a Ge dangling bond (backed by three Ge) with added H near the interface of GeO2 on Ge(001), 1.5 Å into the Ge from interface 2
functional: HISS
remark: one site in one model; shallow levels aren't counted; a lower structure may be missing
most stable charge state over the full Ge bandgap: 0.00 e